compound, symmetry, system, method, cell spin magnetic moment [μ_B], largest atomic spin magnetic moment [μ_B]
CaKBr3, R-3, "neutral bromine on the calcium site, 30-atom supercell", r2SCAN meta-GGA, 3, 1.036